Simulation summary

With revPBE, we obtain for Sn$_{2}$SiGe$_{3}$ (space group Cm) (remark: doubtful: it includes the strain energy of another functional's geometry) a formation energy of 0.09 eV/atom.
With PET-OMat-S (machine-learned potential), we obtain for InCuPI (space group I2$_{1}$2$_{1}$2$_{1}$) a formation energy of -0.19 eV/atom.